- PtSi in C2/m: r²SCAN polycrystalline transverse sound velocity 1.728 km/s, θ$_{D}$ from the mean sound velocity 230.5 K
- Sc$_{2}$Te$_{2}$Se in Cc: PET-OMAD-S (machine-learned potential) polycrystalline transverse sound velocity 2.194 km/s, θ$_{D}$ from the mean sound velocity 242.4 K